When the Ti-H pair (Ti on Cu's site and interstitial H) in Cu (Fm-3m) (108-site supercell, 4.05 Å apart, sharing 1 host neighbour, H beside 6 Cu) is calculated with r2SCAN meta-GGA, the shortest H-Cu distance is 1.80 Å.